Computed values

formula  space group  method  shear modulus [GPa]  E-modulus [GPa]
InSb(P2O7)2  Pna2_1, orthorhombic  r²SCAN  51  120
Zr2SnSi3  C2221  r²SCAN  85  206
Nb3SBr4Cl3  P3m1, trigonal  r²SCAN+rVV10  19  47
KGa3  I-4m2, tetragonal  r²SCAN  25  62